First-principles data

Compound & Symmetry & Case & Method & Electronic density of states near the Fermi level (within about 0.2 eV) [states/eV per atom] \\
\hline
VW2Si6 & C222 & (001) surface, 12.9 Å film & TASK & 0.362 \\
Ir$_8$Mo (100) & #139 & 12.2 Å thick layer & SG4 & 1.053 \\
Mo$_4$W$_4$Nb$_3$ & - & (100)-oriented slab, roughly 14 angstroms thick, using the ordered phase's crystallographic axes, outermost tungsten atoms replaced by tantalum & DFT-HSE06 & 0.675 \\
α-MoB2 & P6/mmm & (11-20) surface, 7.5 Å film & optB86b-vdW & 0.682 \\